Computed values

With r2SCAN with HSE06 band edges, we obtain for Nb at the Mo position in α-Bi2Mo3O12 (at (0.42, 0.65, 0.11), Wyckoff 4e, for the growth condition that minimizes the defect's E_f) a ΔE_f(q = +2) with the Fermi energy at the VBM of 0.31 eV and a ΔE_f(q = -1) with the Fermi energy at the VBM of 2.58 eV.

With r2SCAN with HSE06 band edges, we obtain for a vacancy on the O sublattice in Cd3ZnO4 (space group Pmn21) (4b position, fractional coordinates 0.23, 0.68, 0.6, optimal growth conditions for forming the defect) (remark: further charges may be stable) a ΔE_f(q = +1) with the Fermi energy at the VBM of -0.92 eV and a ΔE_f(q = 0) with the Fermi energy at the VBM of 0.34 eV.

With r2SCAN with HSE06 band edges, we obtain for a native F interstitial in KBi4F13 (space group I-4) (in the growth environment that most promotes this defect) a ΔE_f(q = +1) with the Fermi energy at the VBM of -0.10 eV.

Calculations on F at the O position in C6H4CsNO3 (space group P21/c) (4e site (0.14, 0.49, 0.16), in equilibrium with the decomposition products of the host) with r2SCAN+rVV10 with HSE06 band edges (remark: further charges may be stable) yield a ΔE_f(q = +1) with the Fermi energy at the VBM of -0.12 eV.